DFT results

Compound & Space group & Method & Result \\
\hline
orthorhombic Ba$_2$CaOsN$_4$ & Pmmn & DFT (r2SCAN) & Ca quadrupolar coupling magnitude 1.65 MHz; highest pure quadrupole resonance frequency of calcium 0.329 MHz \\
trigonal Rb$_2$MnFeH$_6$ & P$\bar{3}$m1 & DFT (r2SCAN) & H quadrupolar coupling magnitude 0.049 MHz; highest pure quadrupole resonance frequency of hydrogen 0.044 MHz \\
monoclinic BaGeMoO$_5$ & C2/c & r2SCAN+U & Ge quadrupolar coupling magnitude 7.08 MHz; highest pure quadrupole resonance frequency of germanium 1.18 MHz; electric field gradient V$_{zz}$ at Mo 13.1 ×10²¹ V/m²; η$_Q$(Mo) 1; Mo quadrupolar coupling magnitude 6.96 MHz; highest pure quadrupole resonance frequency of molybdenum 1.84 MHz \\
rhombohedral Li$_3$SrTcN$_3$ & R$\bar{3}$ & DFT (r2SCAN) & Sr quadrupolar coupling magnitude 47.7 MHz; highest pure quadrupole resonance frequency of strontium 7.95 MHz; electric field gradient V$_{zz}$ at Tc 3.35 ×10²¹ V/m²; η$_Q$(Tc) 0.00; Tc quadrupolar coupling magnitude 10.4 MHz; highest pure quadrupole resonance frequency of technetium 1.74 MHz \\
monoclinic NaCl$_2$F$_8$ & C2/c & DFT (r2SCAN) & Cl quadrupolar coupling magnitude 113 MHz; highest pure quadrupole resonance frequency of chlorine 56.5 MHz \\
stannite Cu$_2$CoSnS$_4$ & - & DFT (r2SCAN) & Co quadrupolar coupling magnitude 16.1 MHz; highest pure quadrupole resonance frequency of cobalt 3.46 MHz; electric field gradient V$_{zz}$ at Sn 1.71 ×10²¹ V/m²; η$_Q$(Sn) 0.06; electric field gradient V$_{zz}$ at S 11.0 ×10²¹ V/m²; η$_Q$(S) 0.17 \\
orthorhombic RbBi(SCN)$_4$ & P2$_1$2$_1$2 & DFT (r2SCAN) & Bi quadrupolar coupling magnitude 261 MHz; highest pure quadrupole resonance frequency of bismuth 42.7 MHz \\
monoclinic KBaAsS$_3$ & P2$_1$/c & r2SCAN+rVV10 & Ba quadrupolar coupling magnitude 20.8 MHz; highest pure quadrupole resonance frequency of barium 11.0 MHz; electric field gradient V$_{zz}$ at As -19.2 ×10²¹ V/m²; η$_Q$(As) 0.32; As quadrupolar coupling magnitude 144 MHz; highest pure quadrupole resonance frequency of arsenic 73.3 MHz \\